1. HfSSe, ultrathin sheet: r2SCAN meta-GGA computed band gap 1.03 eV
2. γ-Ge3N4 (space group Fd-3m): HSE06@PBE computed band gap 3.34 eV